DFT results

At the r2SCAN+rVV10 level, a nickel subsulfide (10-11) [R32]/antimony trisulfide (100) [Pnma] junction shows a minimum interfacial distance of 2.23 Å and an interfacial dipole of 0.20 eV.
At the r2SCAN with hybrid band edges level, an a-Si0.9Al0.1O1.19N0.51/4H-SiC stack (remark: a learned potential made the glass) shows a valence-band edge of 4H-SiC above that of Si0.9Al0.1O1.19N0.51 of 1.681 eV.
According to r2SCAN+rVV10, a lanthanum monosulfide (100) [Fm-3m]/molybdenum disilicide (001) [I4/mmm] junction has an interfacial work of separation of 1.87 J/m2, a minimum interfacial distance of 2.89 Å and a work function difference (LaS minus MoSi2) of -2.53 eV.
At the r2SCAN+rVV10 level, a ScAuSn(110) [F-43m]/platinum diphosphide (110) [Pa-3] junction shows an interfacial work of separation of 2.38 J/m2, a minimum interfacial distance of 2.42 Å and an interfacial dipole of -0.95 eV.